* 3C-silicon carbide, Ba(Si): HSE ZPL energy for electron capture by the +2 charge state 1.44 eV, relaxation energy E_rel (electron capture, initial charge +2) 0.44 eV, mean phonon energy ħω for electron capture at q = +2 68 meV, lower bound on the Huang–Rhys factor S for electron capture in charge state +2 6.5, classical barrier height Eb for radiationless electron capture at defect charge +2 0.57 eV, luminescence band maximum for radiative capture of an electron by the defect with charge +2 1.00 eV
* baddeleyite (zirconium dioxide), Cr(Zr): r2SCAN with HSE06 band edges (remark: this method missed its lab check on levels) ZPL energy for electron capture by the 0 charge state 3.29 eV, relaxation energy E_rel (electron capture, initial charge 0) 1.08 eV, mean phonon energy ħω for electron capture at q = 0 73 meV, lower bound on the Huang–Rhys factor S for electron capture in charge state 0 14.7, classical barrier height Eb for radiationless electron capture at defect charge 0 1.13 eV, PL FWHM (300 K, electron capture, initial charge 0) 0.70 eV